formula; system; method; remark; result
hydrogenated amorphous silicon carbide (SiC:H) with 42% H (modelled as Si40C44H60); reaction Si-C + HF → Si-F + H-C of one molecule with one Si-C bond, at one 1.9 Å bond picked for a low transition state, with the attacked Si bonded to 4 C, and the leaving C to 4 Si at angles of 86°, 121° and 122° to the bond; r2SCAN+rVV10; "this method missed its lab check on reaction energies; the glass is a bond-switching model"; ΔE_r with respect to the isolated gas molecule and the empty glass host (exothermic if < 0) 0.16 eV
bimolecular surface reaction of RuCl4 and AlH2 adsorbates to AlH2Cl and RuCl3 adsorbates on the (0001) face of ruthenium; -; rev-vdW-DF2; this method puts whole depositions too far uphill; reaction energy with each species adsorbed separately -0.36 eV
the reaction NH3* → NH2* + H* on Mo(111); -; RPBE//rev-vdW-DF2; not checked against measurements; reaction energy with each species adsorbed separately -0.55 eV
the reaction SiCl2N(C(CH3)(NCH3))(CH3)* → SiClN(C(CH3)(NCH3))(CH3)* + Cl* on Si-terminated NiSi2(111); -; r2SCAN+rVV10//rev-vdW-DF2; not checked against measurements; reaction energy with each species adsorbed separately -0.29 eV
*AlHBr → *AlBr + *H on Al3Ta(110) (Al-terminated); -; rev-vdW-DF2; "this method puts whole depositions too far uphill; the surface itself rearranges"; reaction energy with each species adsorbed separately 0.58 eV
Ir(acac)3(ad) → Ir(CH3C(O)CC(CH3)O)(acac)2(ad) + H(ad) at the iridium (111) surface; acac: acetylacetonate; r2SCAN+rVV10//rev-vdW-DF2; this method puts whole depositions too far uphill; reaction energy with each species adsorbed separately -1.14 eV
CH3O(a) → CH3(a) + O(a) on TiN(100)-N/Ti; -; optB88-vdW//rev-vdW-DF2; not checked against measurements; reaction energy with each species adsorbed separately -0.10 eV
amorphous Si2N2O; reaction Si-N + HBr → Si-Br + H-N of one molecule with one Si-N bond, at one 1.87 Å bond picked for a low product, with the attacked Si bonded to 1 O and 3 N, and the leaving N to 3 Si at angles of 89° and 153° to the bond; r2SCAN on r2SCAN+rVV10 geometries; "the same calculation in r2SCAN+rVV10 missed its lab check on reaction energies; a learned potential made the glass"; ΔE_r with respect to the isolated gas molecule and the empty glass host (exothermic if < 0) -0.53 eV
*CHC(O)CHO + *O → *CHC(O)CO + *OH on Cu(111); -; optB88-vdW//rev-vdW-DF2; not checked against measurements; reaction energy with each species adsorbed separately 0.07 eV
P2O5-SiO2 glass with an atomic ratio Si:P of 8:1 (model composition Si32P4O74); reaction P-O + H2 → P-H + H-O of one molecule with one P-O bond, one bond selected for low product energy, r = 1.58 Å, CN(attacked P) = 4 O, CN(leaving O) = 1 P + 1 Si, angle at the leaving atom 147°; r2SCAN+rVV10; "this method missed its lab check on reaction energies; the glass is a bond-switching model"; ΔE_r with respect to the isolated gas molecule and the empty glass host (exothermic if < 0) -0.14 eV
amorphous HfO2 surface bearing 6.7 OH groups per nm²; "reaction O-[C6H11]* + HfCl4 → O-HfCl3* + [C6H11]Cl at a full inhibitor layer of 3-hexyne (bound by hexyne + H* → C6H11*; 2.5 per nm²), 1.19 nm² periodic slab model"; r2SCAN+rVV10; "not checked against measurements; one patch of a glass that a learned potential made"; energy of the adsorbed products relative to the separated reactants -1.06 eV
splitting of surface-bound HCN into surface-bound CN and one hydrogen adatom on the molybdenum/silicon-terminated (110) face of tetragonal MoSi2; -; optB88-vdW//rev-vdW-DF2; not checked against measurements; reaction energy with each species adsorbed separately 0.98 eV
N(CH3)3(a) → CH3N(CH2)CH3(a) + H(a) on the Al-terminated (001) face of θ-CuAl2; -; rev-vdW-DF2; not checked against measurements; reaction energy with each species adsorbed separately 0.21 eV
cleavage of chlorine from surface-bound Ti(CH3)Cl3, with Ti(CH3)Cl2 and Cl both staying adsorbed, on C54-TiSi2(111) terminated by silicon; -; RPBE//rev-vdW-DF2; "this method puts whole depositions too far uphill; a pose that displaces a surface atom is lower"; reaction energy with each species adsorbed separately 0.51 eV
the reaction AlF3* → AlF2* + F* on W(110); -; RPBE//rev-vdW-DF2; this method puts whole depositions too far uphill; reaction energy with each species adsorbed separately 0.49 eV
SiICH3* → SiCH3* + I* on the Si-terminated tetragonal WSi2(112) surface; -; r2SCAN+rVV10//rev-vdW-DF2; not checked against measurements; reaction energy with each species adsorbed separately -0.34 eV